monoclinic SOI2 (space group P2_1/m); v2-sregTM (remark: doubtful); hole effective mass (harmonic mean over directions) 1.368 m_e
Ba2Ag2HfS5 (space group C2/m); r²SCAN; calculated density 5.747 g/cm3; ⟨dNN⟩ 2.661 Å; lattice parameter a 13.23 Å; b 3.977 Å; length of lattice vector c 10.51 Å; β angle of the conventional unit cell 119.9 deg